{"formula": "NbGa", "sg": "Cmcm", "xc": "r2SCAN meta-GGA", "remark": "doubtful: the average over energy may be far from the value at the Fermi level itself, and can even change the other way", "density of states N(E) averaged over approximately E_F ± 0.2 eV [states/eV per atom]": 0.247}
{"formula": "LaY₃Pd₄O₁₀", "sg": "Pm", "case": "-2.4% biaxial strain in the (001) plane", "xc": "PBE0", "theoretical bandgap [eV]": 3.8}
{"formula": "Mo₂Ag₂Cu", "sg": "I4mm", "case": "at 8 GPa", "xc": "GGA-PBEsol", "remark": "without LO-TO splitting", "top zone-centre optical mode [cm-1]": 250}
{"formula": "Li₃AsSe₃S", "sg": "Cm", "case": "on the lattice of Li3SbSe3S", "xc": "GW (G₀W₀@HSE06)", "theoretical bandgap [eV]": 3.5}